Task: estimate the PBEsol ΔSCF on r2SCAN+rVV10 geometries result for a Si atom (in SiH3; bonded to 3 H, and to 3 Ti of the surface) of the adsorbed product of the step SiH4 → SiH3* + H* on clean Ti(0001) surface (coverage 0.84 per nm²) (remark: not checked against measurements; the product may have lower forms).
Answer: work-function-corrected Si 2p3/2 binding energy shift vs. Si with 4 bonded H neighbours in SiH4 vapour (Φ of the adsorbate-free surface added) -3.11 eV

Task: estimate the HISS result for a Si dangling bond (backed by two Si and one Ge) with added O near the interface of SiO2 on Si0.5Ge0.5(001) strained to Si (0.8 Å into the Si0.5Ge0.5 from interface 2) (remark: one site in one model; the site was built around H, so may be tight; a lower structure may be missing; the passivant also bonds to other atoms; not checked against measurements).
Answer: detachment energy of oxygen as a free atom, with the charge state staying at -1 6.17 eV, oxygen binding energy referenced to the free atom (Fermi energy at the Si0.5Ge0.5 valence-band maximum, positive if favourable) 5.45 eV, E_bind(O) (isolated-atom reference, exothermic positive, EF at midgap of Si0.5Ge0.5) 5.94 eV and BE w.r.t. free O atom (positive = bound, EF at Si0.5Ge0.5 CB edge) 6.17 eV

Q: What does r2SCAN+rVV10 give for the etch step *OH + *OH → *O + H2O(g) (H2O forming from OH and a neighbouring OH; once the site has reacted with 2 HF) on bare rutile GeO2(110) (1.07 nm² cell) (remark: not checked against measurements; sensitive to the slab's thickness; the initial surface may have a lower form)?
A: The activation energy is 2.20 eV and the backward barrier from the surface-bound products is 0.80 eV.

Q: What does DFT-LDA give for Ga-substituted anatase TiO2 with 2 Ga on the Ti sublattice and 1 vacancy on the O sublattice per 24 f.u. (lowest arrangement found, stress-free, space group Pm, the ideal anatase cell's axes a ≤ b) (remark: not checked against measurements)?
A: The lattice parameter a is 3.715 Å, the b lattice parameter is 3.763 Å, the cell length c is 9.582 Å, the volume per f.u. is 33.49 Å3 and the maximum angular distortion of the unit cell from 90° is 0.3 °.

Task: estimate the r²SCAN result for Cl on C's site in 3C-SiC (F-43m) (net spin 0 μB at charge +3 and 1 μB at charge +2) (remark: from an extrapolated curve; such barriers missed their lab check, and real ones can be far lower).
Answer: ΔEb for electron capture, q = +3 (classical, from potential energy curves along the configuration coordinate) 0.80 eV

Task: estimate the RPBE result for an isolated Zn adatom on Hf(0001) (remark: the same calculation in r2SCAN+rVV10 missed its lab check on metal adatoms; the slab's magnetism may be an artefact).
Answer: atomic adsorption energy with respect to the isolated atom (negative means binding) -1.221 eV

Task: estimate the PBEsol ΔSCF on r2SCAN+rVV10 geometries result for a surface Hf atom (bonded to 4 O, and to 2 Cl of the adsorbate; 0.8 Å below the adsorbate-free surface's top heavy atom) beside reacted TaCl5 (split into Cl4Ta (on Hf and O) and Cl (on Hf)) on clean monoclinic HfO2(001) slab (coverage 0.95 per nm²) (remark: its lab check passed, but had no case like this; the surface is metastable, as it has a lower form; other products may be lower; less sure for a transition metal in a compound).
Answer: Hf 4f7/2 chemical shift referenced to the substrate's own Hf 4f7/2 line 0.23 eV

Task: estimate the RPBE//rev-vdW-DF2 result for the reaction AlH3(N(CH3)3)* → AlH3* + N(CH3)3* on Al/Ir-terminated IrAl(110) precovered with 2.9 PF3 per nm² (1.02 nm² cell) (remark: a bond is so stretched that an adsorbate may be little more than its pieces; it may split as it lands; only an estimate, as no saddle converged).
Answer: forward barrier Ea,fwd, referenced to the adsorbed reactant 0.94 eV

Q: What does HSE06-D3(BJ)//r2SCAN+rVV10 give for a neutral N atom on Si's site in clean As-terminated Si(001)-(2×1) (2.36 nm² cell) (remark: r2SCAN+rVV10 missed its lab check; includes a rearrangement of the surface; the dopant has lost some of that site's bonds)?
A: The third-layer segregation energy between the dimer rows, referenced to the ninth layer, negative if favourable is 0.31 eV.

Q: What does HSE give for Pt on Sn's site in rutile SnO2 (P42/mnm) (net spin 1 μB at charge +1 and 0 μB at charge 0) (remark: such values missed their lab check)?
A: The reorganization energy in charge state +1, from the optimized geometry of charge state 0 is 0.68 eV, the HR factor, q = +1, starting at the q = 0 geometry is 12, the effective mode energy in charge state +1, one-dimensional +1/0 configuration coordinate is 48 meV, the reorganization energy in charge state 0, from the optimized geometry of charge state +1 is 0.74 eV, the HR factor, q = 0, starting at the q = +1 geometry is 12 and the effective mode energy in charge state 0, one-dimensional +1/0 configuration coordinate is 52 meV.

Task: estimate the RPBE result for Mn diffusion along the Σ13 (431)[-111] symmetric tilt grain boundary in fcc Cu (remark: the same calculation in r2SCAN missed its lab check).
Answer: substitutional Mn energy relative to the most stable Mn site there 0.00 eV, relative stability of the Mn_Cu–V_Cu pair (energy above the most stable Mn state there) 0.12 eV and relative energy of the Mn interstitial or interstitialcy, referenced to the most stable Mn state there 0.20 eV

Q: What does HISS give for Si_3≡Si• plus NH2 near the Si(001) interface with Si2N2O (1.0 Å into the Si from interface 2) (remark: one site in one model; the site was built around H, so may be tight; a lower structure may be missing; the passivant also bonds to other atoms; its depth differs with its charge; not checked against measurements)?
A: The binding energy (positive if bound) relative to a free NH2 radical, charge 0 before and after is 3.16 eV, the NH2 removal energy to a free NH2 radical with EF at the silicon valence-band maximum is 3.07 eV, the binding energy relative to an isolated NH2 radical (positive if bound), EF at the middle of the Si gap is 3.16 eV and the E_bind (gas-phase NH2 radical reference, >0 = bound), EF = E_CBM of Si is 3.01 eV.